Q: What does LAK on r2SCAN geometries give for an O atom (bonded to 1 In and 3 Zn; 3.03 Å from the defect) at an O vacancy holding one H (charge -1; as H on metal; the missing O was bonded to 3 In; nearest metals In at 1.6 Å, In at 1.9 Å, In at 2.1 Å, Zn at 3.0 Å and Zn at 3.3 Å) in InGaZnO4 (amorphous, low density, 4.75 g/cm³) (remark: such values missed their lab check; a learned potential made the glass; it may ionize in a larger cell; metals trap two of the electrons, and in HSE06 such forms are almost never as stable as charge +1; the sign means little, as η is near 1)?
A: The ¹⁷O C_Q is -1.12 MHz.